Simulation summary

Compound  Space group  Case  Functional  Result
Mn4Ni3Pd  I4/mmm  -  DFT (PBEsol)  N(E) within ~0.4 eV of EF 0.710 states/eV per atom; near-EF spin polarization -41.90 %; maximum site-projected spin moment 3.549 μ_B; E_MCA (positive: easy axis, negative: easy plane) -0.016 meV per atom; magnetocrystalline anisotropy energy density (positive for an easy axis) -0.201 MJ/m³; orbital magnetic moment μL of the most magnetic species 0.011 μ_B
NaIn3  Pm-3m  neutral O interstitial, 32-atom cell  DFT-LDA  N(E) within ~0.4 eV of EF 0.394 states/eV per atom
Au₃Ag₇Al  P3  -  TM  N(E) within ~0.4 eV of EF 0.290 states/eV per atom
ZrTaSe₂Te₂  P-3m1  neutral tellurium self-interstitial (Teᵢ), supercell size: 24 atoms  LDA (VWN)  N(E) within ~0.4 eV of EF 0.432 states/eV per atom